Simulation summary

With r2SCAN, we obtain for RhRu2Al3 (P4/mmm) a calculated density of 8.075 g cm⁻³, a mean nearest-neighbour distance of 2.570 Å, a lattice parameter a of 2.976 Å, a unit-cell parameter c of 8.960 Å and an average Ru-site bond length (8 nearest neighbors) of 2.570 Å.
Calculations on KGaGeSe3S (P1) with r2SCAN yield a calculated density of 3.697 g cm⁻³, a mean nearest-neighbour distance of 2.426 Å, a lattice parameter a of 6.405 Å, a lattice parameter b of 6.473 Å, a unit-cell parameter c of 6.521 Å and an average distance from S to its 2 nearest neighbors of 2.267 Å.
Calculations on LaAuZn2Ga (Imm2) with r2SCAN yield a calculated density of 8.860 g cm⁻³, a mean nearest-neighbour distance of 2.686 Å, a lattice parameter a of 4.407 Å, a lattice parameter b of 4.429 Å, a unit-cell parameter c of 10.30 Å and an average Ga-site bond length (5 nearest neighbors) of 2.563 Å.
Calculations on Fe2B (C2/m) with r2SCAN yield a calculated density of 7.287 g cm⁻³, a mean nearest-neighbour distance of 2.006 Å, a lattice parameter a of 7.910 Å, a lattice parameter b of 2.944 Å, a unit-cell parameter c of 5.765 Å and a β (conventional cell) of 123.7 degrees. In experiments on Fe2B (tetragonal, I4/mcm), the density is 7.34 g/cm³ (theoretical density).
With r2SCAN+D3(BJ), we obtain for V2CSe2 (R-3m) a calculated density of 6.049 g cm⁻³, a mean nearest-neighbour distance of 2.241 Å, a lattice parameter a of 3.110 Å, a unit-cell parameter c of 26.73 Å and an average V-site bond length (3 nearest neighbors) of 2.081 Å.
Calculations on HfZrAu4Cu2Zn4 (C2/m) with r2SCAN yield a calculated density of 12.29 g cm⁻³, a mean nearest-neighbour distance of 2.635 Å, a lattice parameter a of 13.99 Å, a lattice parameter b of 4.377 Å, a unit-cell parameter c of 7.589 Å and a β (conventional cell) of 122.7 degrees.
Calculations on CoV (Pm-3m) with r2SCAN yield a calculated density of 7.570 g cm⁻³, a mean nearest-neighbour distance of 2.502 Å, a lattice parameter a of 2.889 Å and an average Co-site bond length (8 nearest neighbors) of 2.502 Å.
With r2SCAN, we obtain for La6P2Se3S (C2) a calculated density of 5.800 g cm⁻³, a mean nearest-neighbour distance of 2.978 Å, a lattice parameter a of 7.406 Å, a lattice parameter b of 12.89 Å, a unit-cell parameter c of 7.409 Å and a β (conventional cell) of 109.5 degrees.
Calculations on VTaNb (P3m1) with PBEsol yield a calculated density of 11.13 g cm⁻³, a mean nearest-neighbour distance of 2.732 Å, a lattice parameter a of 4.479 Å, a unit-cell parameter c of 2.790 Å and an average V-site bond length (14 nearest neighbors) of 2.944 Å.
Calculations on Ba3Be3As2PH3 (R3) with r2SCAN yield a calculated density of 4.748 g cm⁻³, a mean nearest-neighbour distance of 1.945 Å, a lattice parameter a of 7.088 Å, a unit-cell parameter c of 15.02 Å, an average distance from P to its 3 nearest neighbors of 2.324 Å and an average distance from As to its 3 nearest neighbors of 2.438 Å.
With HSE06, we obtain for hexagonal perovskite CsMgCl3 a calculated density of 2.985 g cm⁻³, a mean nearest-neighbour distance of 2.739 Å, a lattice parameter a of 7.386 Å, a unit-cell parameter c of 6.207 Å and an average Cl-site bond length (2 nearest neighbors) of 2.499 Å. In experiments on it, the density is 3.09 g/cm³ (hexagonal, CsNiCl3 type, single crystal, X-ray density) and a = 7.269, c = 6.187 Å (hexagonal, CsNiCl3 type, single crystal, X-ray diffraction).
Calculations on MgZn2Cd2Te5 (P1) with PBEsol yield a calculated density of 5.391 g cm⁻³, a mean nearest-neighbour distance of 2.682 Å, a lattice parameter a of 6.316 Å, a lattice parameter b of 7.700 Å, a unit-cell parameter c of 7.741 Å and an average distance from Zn to its 4 nearest neighbors of 2.636 Å.